DFT results

At the rev-vdW-DF2 level, the conversion of adsorbed CH3C(C)C(CH2)CH3 and adsorbed oxygen into adsorbed CH3C(CH2)C(C)CH2 and adsorbed OH on Ru(10-15) (remark: not checked against measurements) shows a ΔEr (each adsorbed species calculated separately) of -0.05 eV.

At the r2SCAN+rVV10//rev-vdW-DF2 level, the reaction H2O* + I* → HI* + OH* on Mo(111) (remark: not checked against measurements) shows a ΔEr (each adsorbed species calculated separately) of 1.47 eV.

At the optB88-vdW//r2SCAN+rVV10 level, the reaction C2H5O* + H2O → EtOH + OH* at a full inhibitor layer of ethanol (bound by EtOH + OH* → C2H5O* + H2O; 3.4 per nm²) on a-SiO2 with a surface OH coverage of 4.1 per nm² (lateral cell area: 1.45 nm²) (remark: r2SCAN+rVV10 missed its lab check on layers' densities and losses; one patch of a glass that a learned potential made; the slab has a lower form) shows a reaction energy to the adsorbed products, relative to the separated reactants of -0.49 eV, an overall reaction energy, separated reactants to separated products of 0.23 eV and a desorption energy of the gaseous by-product of 0.72 eV.